Crystal; Case; Theory; Remark; +2/0 transition level depth below the conduction band edge, from the global-minimum site of each charge state [eV]
oxygen vacancy point defect in non-crystalline In2O3; S5 (180-atom structural model); DD-PBE0; "a learned potential made the glass; not checked against measurements"; -0.47